Computed values

Q: What does r2SCAN+rVV10 give for a short-circuited capacitor of tetragonal P4mm KNbO₃(001) with Rh-terminated RhAl(001) electrodes (tFE = 17 cation layers, KO-terminated, RhAl (CsCl type) strained to the FE lattice, sharp interfaces, single domain, layer index starting at the interface at the tail of P) (remark: not checked against measurements; the electrode is strained by up to 5.6%)?
A: The avg. cation Bader charge, cation plane no. 7 is 0.83 e, the avg. cation Bader charge, cation plane no. 8 is 2.86 e, the avg. cation Bader charge, cation plane no. 9 is 0.83 e, the avg. cation Bader charge, cation plane no. 10 is 2.87 e, the avg. cation Bader charge, cation plane no. 11 is 0.83 e and the avg. cation Bader charge, cation plane no. 12 is 2.86 e.